Computed values

PBEsol gives TiCoGe (Pnma, orthorhombic) an E_form of -0.69 eV/atom.